Calculated properties

crystal, space group, case, method, remark, electron effective mass [m₀]
Cd4TeSSe2, "P3m1, #156", "m/n superlattice, m = 1, n = 1", r2SCAN meta-GGA, -, 0.10
HCaOCl, "P63mc, #186", -, DFT (PBE), -, 0.42
Al2ScLaO6, "P4/mmm, #123", "m/n superlattice, m = 2, n = 2", DFT (PBEsol), -, 0.85
SnPbSTe, "R3m, #160", -, mBJ, -, 0.18
LiScSeS, P-6m2, 1 + 1 superlattice, DFT-LDA, -, 1.04
YLuO3, "P3m1, #156", -, DFT (PBEsol), -, 0.46
NbTaSrLi2O7, "P4/mmm, #123", "m/n superlattice, m = 2, n = 2", AM05, -, 0.39
MgCdZn2S3Te, Pmm2, 1 + 1 superlattice, DFT (PBE), -, 0.14
Na2BiSbS3Te, Cm, 1 + 1 superlattice, DFT (PBE), -, 0.22
MgInSiN3, "Cc, #9", -, r2SCAN+D4, -, 0.30
ScGaAs2, "R3m, #160", -, mBJ, doubtful, 0.60
yttrium tantalate, "I-4m2, #119", -, DFT (PBE), doubtful, 0.50
Mg4S2TeSe, "R3m, #160", "m/n superlattice, m = 1, n = 1", DFT (PBEsol), -, 0.22
K2SeBr3Cl3, "R-3m, #166", "m/n superlattice, m = 2, n = 2", SCAN, doubtful, 0.47
SbAsS2I2, "P21/m, #11", "m/n superlattice, m = 4, n = 4", rev-vdW-DF2, -, 0.29
Sn2ZrHfS4Se4, "P3m1, #156", "m/n superlattice, m = 1, n = 1", rev-vdW-DF2, -, 0.53
MgPb2ZnTe4, Cm, -, DFT (PBE), -, 0.20
hafnium germanate, "Cmmm, #65", -, DFT (PBE), -, 0.33
WMoO6, "P4mm, #99", "m/n superlattice, m = 1, n = 1", r2SCAN meta-GGA, doubtful, 0.26
tantalum dioxyfluoride, "P4/mmm, #123", -, DFT (PBE), doubtful, 0.52
Al2InPAs2, "Imm2, #44", -, DFT (PBE), -, 0.09
LiNaAs2Se4, "Cm, #8", "m/n superlattice, m = 2, n = 2", MS2, doubtful, 0.15
K4Cl2IBr, P2/m, 1 + 1 superlattice, PBEsol+D3(BJ), -, 0.38
RbCsO2, "Pmmm, #47", "m/n superlattice, m = 2, n = 2", DFT (PBE), -, 0.56